DFT results

KNaPd (space group Pnma)
functional: the learned potential PET-MAD, at its own relaxed structure and not DFT's
MLIP-relaxed volume: 28.76 Å3/atom
ML-potential energy of formation for structures optimised with the same potential: 0.058 eV atom⁻¹
ML-potential decomposition energy (negative if stable, all structures relaxed with the same potential): 142 meV per atom